Simulation summary

LDA predicts that a free-standing 2D crystal of rhombohedral ScSbSe₂Te (R3m) (thickness 1 layer) has a calculated energy gap of 1.13 eV. r2SCAN gives YCoGa5 (P4/mmm) an electronic density of states near the Fermi level (within about 0.4 eV) of 0.319 states/eV per atom.